DFT results

r2SCANh predicts that BaSn(BO3)2 (R-3) (remark: without LO-TO splitting) has an ω_max(Γ) of 1257 cm^-1.